Computed values

Crystal & Symmetry & Theory & ΔH$_f$ [eV atom⁻¹] \\
\hline
indium nitride (In$_3$N) & P3m1 & r2SCAN & 0.0 \\
CoGeMoSe6 & P1 & r2SCAN+rVV10 & -0.4 \\